Formula	System	Method	Remark	Energy change on moving the solute from a substitutional site in bulk Cu to the most stable segregation site [eV]
sulfur at a Σ = 19 (331)[1-10] symmetrical tilt boundary in an fcc copper bicrystal	one solute atom per 1.11 nm²	DFT-r2SCAN	this method missed its lab check	-0.66